Calculated properties

Fe$_3$RhCo$_2$ (110) (No. 123), 6.0 Å thick
functional: HSE06
net moment: 2.41 μB per atom

B$_4$AsP$_3$ (No. 215)
functional: r2SCANh
onset of strong absorption (10 per μm): 4.152 eV
reflectance at 589 nm: 25.44 %
refractive index at 589 nm: 3.035
extinction coefficient at 589 nm: 0.009
refractive index at 193 nm: 5.329
extinction coefficient at 193 nm: 2.295

YScIn2N4 (P2/m), neutral N vacancy (next to 3 In, 2 Sc and 1 Y), 32-atom cell
functional: HLE17
remark: doubtful
net spin moment of the cell: 0.372 μB
largest spin moment on one atom: 0.038 μB

Zr$_2$Ta$_4$Mo$_2$SiGe$_3$ (No. 5)
functional: PBEsol
energy of formation: -0.41 eV per atom

Ba$_2$Ag$_3$In$_6$ (No. 157)
functional: HSE06
density of states within about 0.4 eV of the Fermi level: 0.421 states/eV per atom

CaPtSiGe$_2$ (100) (No. 107), 17.4 Å thick
functional: LDA
work function: 4.14 eV

La$_2$SbO$_2$ (101) (No. 139), 3.8 Å thick
functional: HSE06
remark: doubtful: the cells may differ in a second way, such as a distortion that only some of them made, so their differences needn't come from the stated change
density of states within about 0.2 eV of the Fermi level: 0.377 states/eV per atom

V (111) (No. 229), 16.2 Å thick
functional: HSE12
density of states within about 0.2 eV of the Fermi level: 0.870 states/eV per atom

TiRhCoZn (F-43m), (110) surface, 8.3 Å film
functional: r2SCAN
density of states within about 0.2 eV of the Fermi level: 0.591 states/eV per atom

Lu$_4$Sc$_2$IrO$_{12}$ (No. 1)
functional: r2SCAN
shear modulus (Hill average): 73.54 GPa
Young's modulus (Hill average): 192.1 GPa
largest spin moment on one atom: 1.365 μB
energy of mixing from Sc6IrO12 and Lu6IrO12 in the R-3 structure: 4.822 meV/atom
Poisson's ratio (Hill average): 0.306
longitudinal speed of sound in a polycrystal: 5.610 km/s

Pb$_3$SnTe$_4$ (No. 166), iodine substituting for tellurium ($\mathrm{I_{Te}}$) (next to 3 Pb and 3 Sn), 1 in every 16 substituted
functional: HSE06
remark: doubtful: it includes the strain energy of another functional's geometry
substitution energy: 0.56 eV

Al$_3$P$_2$As (No. 156), silicon substituting for arsenic ($\mathrm{Si_{As}}$), 1 in every 4 substituted
functional: HSE06
calculated gap between filled and empty levels: 0.000 eV

FrLuS$_2$ (No. 166)
functional: LDA
remark: doubtful: it includes the strain energy of another functional's geometry
energy of formation: -1.87 eV per atom

NbPtS$_4$ (No. 164), antimony substituting for sulfur ($\mathrm{Sb_{S}}$) (next to 3 Nb), 1 in every 16 substituted
functional: MACE-MPA-0 (machine-learned potential)
remark: doubtful: it includes the strain energy of another functional's geometry
substitution energy: 1.37 eV

Al$_4$GeSiO$_{10}$ (No. 38), neutral oxygen vacancy ($\mathrm{V_{O}}$) (site 1 of 6), supercell size: 48 atoms, reference: pure elements
functional: HSE06
defect formation energy: 6.10 eV

TaRuRhGe (100) (No. 119), 6.0 Å thick
functional: BEEF-vdW
remark: doubtful: it includes the strain energy of another functional's geometry
surface energy: 2.27 J/m²

Ti$_{12}$Al$_4$C$_7$P (No. 164), middle pair
functional: PET-OMat-S (machine-learned potential)
interaction energy of the pair (negative for attraction): 0.194 eV

ZrTiSe4 (P2/m), Rh substituting for Zr, 1 in 4
functional: vdW-DF3-opt1
substitution energy: 3.07 eV

K$_3$NiO$_2$ (100) (No. 136), 6.0 Å thick
functional: PBEsol
calculated band gap: 0.00 eV

Ti3Ru2Sn3 (P-62m)
functional: HSE06
density of states within about 0.2 eV of the Fermi level: 0.320 states/eV per atom

TaAu (No. 123)
functional: r2SCAN+D3(BJ)
volume: 17.1 Å³ per atom

MgY$_2$Ag$_5$ (No. 139), lanthanum substituting for yttrium ($\mathrm{La_{Y}}$), 1 in every 8 substituted
functional: PBEsol
density of states within about 0.4 eV of the Fermi level: 0.577 states/eV per atom

CoCuAl (I4mm)
functional: MS1
density of states within about 0.4 eV of the Fermi level: 0.525 states/eV per atom

LaPdZn (No. 62)
functional: r2SCAN
bulk modulus: 77 GPa